Computed values

According to r2SCAN, Ba2RhGa7 (P-4m2, tetragonal) has a mean Bader charge (Ba) of 1.21 e, a mean Bader charge (Rh) of -0.82 e and a mean Bader charge (Ga) of -0.23 e.